Calculated properties

Substitutional yttrium on the hafnium site adjacent to an interstitial lithium atom in baddeleyite-type HfO2 was studied in r²SCAN, where its metastable (0/-1) acceptor level above the valence band equals 4.76 eV. The (0001) surface plane of hexagonal MnCu4In (#186) (terminated by 3 Cu over In) was studied in r²SCAN, where its work function Φ equals 4.44 eV. A vacant barium site in norsethite BaMg(CO3)2 (#167) was studied in r2SCAN with HSE06 band edges (remark: further charges may be stable), where its 0–0 transition energy for electron capture starting from charge state -1 equals 4.15 eV, its lattice relaxation energy for electron capture by the -1 charge state equals 1.45 eV, its average vibrational quantum for electron capture by a centre of charge -1 equals 87 meV, its classical NMP barrier (e⁻ capture, initial charge state -1) equals 1.26 eV, its emission peak energy for radiative electron capture in charge state -1 equals 2.70 eV and its emission linewidth at 300 K for electron capture by the -1 charge state equals 0.87 eV. Within r²SCAN, the (110) surface plane of tetragonal Sc2Pd2In (#127) (terminated by 2 In over Sc and, on the other side, terminated by Sc over Pd) is found to have a mean surface excess energy per unit area of 1.49 J/m² and an average of the principal surface stresses (mean of both faces, tension positive) of 1.2 N/m. The (1-11) surface of Ni9O10 (P-1) (ending in O over Ni, O, Ni, O and Ni) was studied in r2SCAN+U, where its sphere-integrated magnetic moment of the topmost nickel atoms equals 1.53 μ_B. Substitutional beryllium on the aluminum site in monoclinic Al2Se3 (#9) (4a (0, 0.08, 0), allowed μi giving the lowest defect ΔHf) was studied in r2SCAN+rVV10 with HSE06 band edges (remark: further charges may be stable), where its defect formation energy at mid-gap equals 0.16 eV. Within r2SCAN+U, a neutral vacant manganese site in monoclinic MnCrF5 (#15) (under manganese-rich conditions) is found to have a change in total magnetic moment of -7 μ_B. A vacant oxygen site in tetragonal Ba2HfO4 (#139) (Wyck. 4e, frac. coords [0, 0, 0.16]) was studied in r2SCAN with HSE06 band edges (remark: further charges may be stable), where its full width at half maximum of the emission band at 300 K for hole capture at charge +1 equals 0.51 eV. Within r2SCAN+rVV10, the (10-11) surface plane of trigonal Pd2Te3 (#164) (terminated by half a layer of Pd over Te, Te, Pd and Te) is found to have a surface formation energy of 0.78 J/m². The (001) surface of Ti3SnO8 (P2) (ending in 2 O over TiSn, from the bulk band edges) was studied in r²SCAN, where its ionization potential equals 7.58 eV. Within r²SCAN, the (110) surface plane of monoclinic Sr2PtIrO6 (#12) (terminated by O over Sr, from the bulk band edges) is found to have an ionization potential of 4.35 eV. Within HSE06, the (101) surface plane of monoclinic CsNb(PO4)2 (#12) (terminated by O over O and 2 O, from the bulk band edges) is found to have an ionization potential of 8.78 eV. The (001) surface plane of tetragonal Sc2NiAl8 (#123) (terminated by 2 Al over ScAl) was studied in r²SCAN, where its work function Φ equals 4.40 eV. Within r2SCAN+rVV10 with HSE06 band edges, Te on Mo's site in In2MoO4(TeO3)2 (P21/c) (remark: further charges may be stable) is found to have a number of singly occupied orbitals in the +4 charge state of 0.00, a number of singly occupied orbitals in the 0 charge state of 0.00, a number of singly occupied orbitals in the -2 charge state of 0.00 and a number of singly occupied orbitals in the -3 charge state of 1. A vacant oxygen site in B-Ta2O5 (Wyckoff position 8f (0.11, 0.45, 0.97)) was studied in DD-RSH-CAM (remark: further charges may be stable), where its (+2/+1) double donor level above the valence band equals 4.59 eV, its (+2/+1) double donor level below the conduction band equals 1.12 eV, its (+1/0) donor level above the valence band equals 5.16 eV and its (+1/0) donor level below the conduction band equals 0.55 eV. Within r²SCAN, a dilute Al solute in Ti5NiSb3 (P63/mcm) (remark: it replaces Ni; with a chemical potential of -0.71 eV for the replaced atom) is found to have a solution energy E_sol (elemental solute reference) of -0.86 eV.